DFT results

Q: What does PBEsol give for CsKPtTe2 (#44)?
A: The harmonic average of the effective mass of holes over crystal directions is 0.767 m0, the G_Hill is 7.16 GPa, the polycrystalline Young's modulus (Hill) is 19.52 GPa, the Hill-averaged Poisson ratio is 0.363, the longitudinal sound velocity v_l (polycrystalline) is 2.367 km/s and the transverse wave speed c_T in a polycrystalline solid is 1.097 km/s.

Task: estimate the MS2 result for Ra4TeSH4 (#65) (remark: doubtful).
Answer: harmonic average of the effective mass of holes over crystal directions 1.839 m0

Task: estimate the PBEsol result for SiGe3O8 (#18).
Answer: harmonic average of the effective mass of holes over crystal directions 2.923 m0 and enthalpy of mixing ΔH_mix from the P212121 end members SiO2 and GeO2 9.467 meV/atom

Q: What does rMS-RPBEl give for CaMg2CdTe4 (I4/mmm)?
A: The harmonic average of the effective mass of holes over crystal directions is 0.417 m0.

Q: What does optB88-vdW give for SnB2O3F2 (#157)?
A: The harmonic average of the effective mass of holes over crystal directions is 1.564 m0.

Q: What does r²SCAN+D3(BJ) give for SiBiTe3 (#162)?
A: The harmonic average of the effective mass of holes over crystal directions is 0.662 m0, the G_Hill is 12.45 GPa, the polycrystalline Young's modulus (Hill) is 31.54 GPa, the single-crystal elastic constant C11 is 61.07 GPa, the single-crystal elastic constant C12 is 20.80 GPa and the single-crystal elastic constant C13 is 9.97 GPa.

Task: estimate the r2SCAN result for InGaLu2O6 (#12) (remark: doubtful).
Answer: harmonic average of the effective mass of holes over crystal directions 2.992 m0

Q: What does r2SCAN give for SrCaY4O8 (#216)?
A: The harmonic average of the effective mass of holes over crystal directions is 1.618 m0, the G_Hill is 44.44 GPa, the polycrystalline Young's modulus (Hill) is 118.5 GPa, the enthalpy of mixing ΔH_mix from the Fd-3m end members SrY2O4 and CaY2O4 is 2.292 meV/atom, the Hill-averaged Poisson ratio is 0.333 and the longitudinal sound velocity v_l (polycrystalline) is 6.322 km/s.